First-principles data

Crystal	Space group	Theory	Remark	E<sub>f</sub> [eV atom⁻¹]
strontium palladium boride SrPd<sub>2</sub>B<sub>2</sub>	Fddd	DFT (LDA)	doubtful: it includes the strain energy of another functional's geometry	-0.28
wurtz-stannite CdCu<sub>2</sub>Se<sub>4</sub>Si	-	DFT (LDA)	doubtful: it includes the strain energy of another functional's geometry	-0.34
titanium nickel germanide TiNiGe<sub>4</sub>	F222	DFT-PBEsol	-	-0.16
PbHgSe2	P3m1	DFT-r2SCAN	-	-0.42
Na<sub>2</sub>S<sub>3</sub>Si	Cmc2<sub>1</sub>	DFT-r2SCAN	-	-1.18
aluminum niobium oxide Al<sub>3</sub>NbO<sub>7</sub>	Pnma	DFT-r2SCAN	-	-2.89
Mg4Zn3Se5Te2	R3m	DFT-r2SCAN	-	-0.91
barium indium phosphide BaInP	P6<sub>3</sub>/mmc	DFT-PBEsol	-	-0.55